MACE-MPA-0 (machine-learned potential) gives ZrMn₂Cu₃ (P4/mmm) a ΔEf of 0.07 eV/atom. PET-OMat-S (machine-learned potential) predicts that MgPb2ZnS4 (I-4) (remark: doubtful: it relaxed to a cell whose proportions differ from the given one's by over 8%) has a ΔEf of -0.70 eV/atom. SOGGA gives HfSi₆C₃Ge₄ (R3m) (remark: doubtful: it includes the strain energy of another functional's geometry) a ΔEf of 0.24 eV/atom. vdW-DF-C09 gives Ba₂Al₃GaSe₈ (Pm) (remark: doubtful: it includes the strain energy of another functional's geometry) a ΔEf of -1.32 eV/atom. DFT (PBEsol) predicts that MnCo₅Al₆ (Cmmm) has a ΔEf of -0.53 eV/atom. DFT (PBEsol) predicts that V₃NiN (Pm3̄m) has a ΔEf of -0.63 eV/atom. TM predicts that MoCr₃Al₂C₂ (P3m1) has a ΔEf of -0.17 eV/atom. HSE06 hybrid DFT predicts that SrPtSn2Ge (I4mm) has a ΔEf of -0.67 eV/atom. DFT-LDA predicts that SnV₂S₆ (C2/m) (ferromagnetically ordered) (remark: doubtful: it includes the strain energy of another functional's geometry) has a ΔEf of -0.86 eV/atom. DFT (PBEsol) predicts that RuIn₃ (P4₂/mnm) has a ΔEf of -0.15 eV/atom. DFT (PBEsol) gives LaGdGeN₂O₂ (P3m1) a ΔEf of -1.82 eV/atom. rMS-RPBEl predicts that HfPdFeGa (F-43m) (remark: not the ground state) has a ΔEf of -0.53 eV/atom. rVV10 predicts that C₁₄F₈S₂ (P2₁/c) has a ΔEf of -0.60 eV/atom. WC gives Sc₄CAs₂ (I4/mmm) a ΔEf of -1.06 eV/atom. DFT (PBEsol) predicts that ordered NbSn₁.₅Ge₀.₅ (Fdd2) has a ΔEf of -0.19 eV/atom. DFT (PBEsol) gives IrCoNiSi6 (Imm2) a ΔEf of -0.55 eV/atom. DFT (PBEsol) predicts that Cs₃KRb₂Te₆ (Imm2) has a ΔEf of -0.79 eV/atom. HSE06 hybrid DFT predicts that Y₃IrCuNiAl₃ (P6̄2m) (remark: doubtful: it includes the strain energy of another functional's geometry) has a ΔEf of -0.72 eV/atom. DFT (PBEsol) gives Sr2FeNbO6 (C2/m) (remark: not the ground state) a ΔEf of -2.61 eV/atom. DFT (PBEsol) gives MgZr₂Pt₄Zn (R3m) (ordered, space group R3m, 25% unlike pairs) a ΔEf of -0.82 eV/atom. DFT (PBEsol) predicts that InAl₅As₃Sb₃ (P3m1) has a ΔEf of -0.20 eV/atom. MACE-MPA-0 (machine-learned potential) gives Sr2AuHg3 (Imm2) a ΔEf of -0.55 eV/atom. SOGGA predicts that Ba₅Mg (C2/m) has a ΔEf of 0.01 eV/atom. r2SCAN meta-GGA predicts that Mg₂HgCdSe₄ (P31m) has a ΔEf of -0.97 eV/atom.